Simulation summary

compound, symmetry, functional, result
Ba4Ta2O9, C2/c, r²SCAN, nearest-neighbour Ta–O distance 1.88 Å; nearest-neighbour Ba–O distance 2.57 Å
PtRhSe4, "C2/m, no. 12", r2SCAN+rVV10, nearest-neighbour Rh–Se distance 2.48 Å; nearest-neighbour Pt–Se distance 2.50 Å
Zr3Rh, "I-42m, no. 121", r²SCAN, nearest-neighbour Zr–Rh distance 2.70 Å
BaSr2Ga2Si2, "Immm, no. 71", r²SCAN, nearest-neighbour Ga–Si distance 2.52 Å; nearest-neighbour Sr–Ga distance 3.33 Å; nearest-neighbour Ba–Ga distance 3.48 Å
Hf3Co2Rh, "P4/mmm, no. 123", r²SCAN, nearest-neighbour Hf–Co distance 2.74 Å; nearest-neighbour Hf–Rh distance 2.80 Å
CaLa2SnC, P4/mmm, r²SCAN, nearest-neighbour Ca–C distance 2.53 Å; nearest-neighbour La–C distance 2.60 Å; nearest-neighbour La–Sn distance 3.63 Å
La3YbO4Se3, "Amm2, no. 38", r²SCAN, nearest-neighbour Yb–O distance 2.25 Å; nearest-neighbour La–O distance 2.32 Å; nearest-neighbour Se–Se distance 2.45 Å
S5I2O18, C2/c, r2SCAN+rVV10, nearest-neighbour S–O distance 1.42 Å; nearest-neighbour I–O distance 1.99 Å
Zn3Al, "Pmmm, no. 47", r²SCAN, nearest-neighbour Zn–Zn distance 2.71 Å; nearest-neighbour Zn–Al distance 2.74 Å
CePtGe, "Pmmn, no. 59", r²SCAN, nearest-neighbour Pt–Ge distance 2.57 Å; nearest-neighbour Ce–Pt distance 2.97 Å; nearest-neighbour Ce–Ge distance 3.07 Å
Sr4PtAg3, "Pmm2, no. 25", r²SCAN, nearest-neighbour Ag–Ag distance 2.85 Å; nearest-neighbour Pt–Ag distance 2.87 Å; nearest-neighbour Sr–Pt distance 3.17 Å; nearest-neighbour Sr–Ag distance 3.23 Å
Sc3Cu4Ga7, "C2/m, no. 12", r²SCAN, nearest-neighbour Cu–Ga distance 2.35 Å; nearest-neighbour Cu–Cu distance 2.50 Å; nearest-neighbour Ga–Ga distance 2.53 Å; nearest-neighbour Sc–Cu distance 2.87 Å; nearest-neighbour Sc–Ga distance 2.90 Å
Ti4Ni2Pd3, "C2/m, no. 12", r²SCAN, nearest-neighbour Ti–Ni distance 2.58 Å; nearest-neighbour Ti–Pd distance 2.60 Å
Am2VO4, "I4/mmm, no. 139", r2SCAN+U, nearest-neighbour V–O distance 1.93 Å; nearest-neighbour Am–O distance 2.29 Å
RhAu2Zn4, "I4/mmm, no. 139", r²SCAN, nearest-neighbour Rh–Zn distance 2.53 Å; nearest-neighbour Au–Zn distance 2.69 Å
Cu4AgZn2, "Immm, no. 71", r²SCAN, nearest-neighbour Cu–Cu distance 2.46 Å; nearest-neighbour Cu–Zn distance 2.57 Å; nearest-neighbour Cu–Ag distance 2.59 Å
La5RuGa2, Pbam, r²SCAN, nearest-neighbour La–Ru distance 2.72 Å; nearest-neighbour La–Ga distance 3.19 Å
TaCuAu2, "P4/mmm, no. 123", r²SCAN, nearest-neighbour Cu–Au distance 2.69 Å; nearest-neighbour Ta–Au distance 2.87 Å
C9H16BNS, "Cc, no. 9", r2SCAN+rVV10, nearest-neighbour C–H distance 1.08 Å; nearest-neighbour H–B distance 1.21 Å; nearest-neighbour C–C distance 1.39 Å; nearest-neighbour C–N distance 1.48 Å; nearest-neighbour C–S distance 1.76 Å
FePd5Al2, "Pbam, no. 55", r²SCAN, nearest-neighbour Fe–Pd distance 2.55 Å; nearest-neighbour Pd–Al distance 2.60 Å
BaHg2, "P6/mmm, no. 191", r²SCAN, nearest-neighbour Hg–Hg distance 2.98 Å; nearest-neighbour Ba–Hg distance 3.64 Å
C8H18Cl3O5Pr, "P-1, no. 2", r2SCAN+rVV10, nearest-neighbour H–O distance 0.98 Å; nearest-neighbour H–C distance 1.09 Å; nearest-neighbour C–O distance 1.42 Å; nearest-neighbour H–Cl distance 2.08 Å; nearest-neighbour Pr–O distance 2.53 Å
Rb2TeSe, "Pnma, no. 62", r2SCAN+rVV10, nearest-neighbour Te–Se distance 2.89 Å; nearest-neighbour Rb–Se distance 3.37 Å
Ag2CuTe2S6, "C2/m, no. 12", r²SCAN, nearest-neighbour Cu–S distance 2.31 Å; nearest-neighbour Te–S distance 2.59 Å; nearest-neighbour Ag–S distance 2.66 Å